First-principles data

Q: What does PBEsol give for manganese silicon nitride (space group Pna2_1) (+1% equibiaxial strain in (010), other strain components zero)?
A: The calculated smallest direct gap is 1.533 eV.

Task: estimate the HSE06@PBE result for HfZr3O8 (space group P-42m).
Answer: calculated smallest direct gap 6.258 eV